Calculated properties

According to r²SCAN, KNaO (Cm, No. 8) has a calculated density of 2.53 g/cm3 and an atomization energy per atom of 2.80 eV/atom.
At the r²SCAN level, MgZrCu2Sn2 (P-4m2) shows a calculated density of 6.71 g/cm3, an E_hull (compound itself excluded from the hull) of -3 meV atom⁻¹, an atomization energy per atom of 3.91 eV/atom and a DOS at E_F of 0.20 per eV per atom.
In experiments on Bi2Te2Se (R-3m), the density is 8.08 g/cm³ (kawazulite, calculated from X-ray cell). At the r2SCAN+D4 level, kawazulite (Bi2Te2Se) shows a calculated density of 7.48 g/cm3 and an E_hull (compound itself excluded from the hull) of -12 meV atom⁻¹.
At the r2SCAN+D4 level, ThTeClF (P2_1/m, No. 11) shows a calculated density of 7.08 g/cm3.
According to r2SCAN+rVV10, K2CaRuH6 (Fm-3m) has a calculated density of 2.96 g/cm3, an E_hull (compound itself excluded from the hull) of 107 meV atom⁻¹ and an atomization energy per atom of 2.87 eV/atom.
Experiment gives WO2 (P21/c) a cohesive energy of 6.71 eV per atom (heats of formation). Experiment gives WO2 (monoclinic, P21/c) a density of 10.82 g/cm³ (X-ray density). At the r²SCAN level, tungsten dioxide (P6_3/mmc, No. 194) shows a calculated density of 9.99 g/cm3 and an atomization energy per atom of 6.61 eV/atom.
At the r²SCAN level, ScSb2O4Cl (P4/mmm) shows a calculated density of 5.47 g/cm3, an E_hull (compound itself excluded from the hull) of 4 meV atom⁻¹ and an atomization energy per atom of 4.86 eV/atom.
At the r²SCAN level, Ti4NbSn3 (P-31m, No. 162) shows a calculated density of 6.89 g/cm3, an E_hull (compound itself excluded from the hull) of 35 meV atom⁻¹, an atomization energy per atom of 4.71 eV/atom and a DOS at E_F of 0.73 per eV per atom.